We ran r2SCAN+rVV10 on one triplet O2 molecule in HfAl2O5 glass (at one cell's bottleneck, in a ring of 3 Al, 2 Hf and 5 O atoms, centred 1.55 Å from the nearest atom of the undisturbed glass, closest contact O to Al 2.09 Å) (remark: a learned potential made the glass; bonds of the glass change; the search can miss sites where the gas takes an electron or reacts; for the intact gas, which may also react with the glass; the gas is partly an ion, which semilocal DFT favours; the barrier is only a lower bound for its path; a lower path may be missing) and found that its jump length across the barrier is 1.5 Å, its maximum net displacement of a glass atom in the jump over the barrier is 0.6 Å, its single-jump Ea from the less stable side (coarser settings) is 0.05 eV and its single-hop migration barrier from the deeper site (coarser settings) is 0.49 eV.